r2SCAN shifted to the HSE06 gap+SOC gives Bi3InSe6 (R3m) a no(589 nm) of 5.13 and a refractive index n in the crystallographic c direction at λ = 589 nm of 5.24.